According to r²SCAN, SiO2: α-quartz with 3 Ge and 1 O added, and 3 Si removed, in charge state −2, structure ba752c has an energy from the start of -1.35 eV. According to r²SCAN, Si: the Si(001) surface with 1 Ge, 4 O and 1 H added, and 1 Si removed, structure b8ce52 has an energy from the start of -5.68 eV.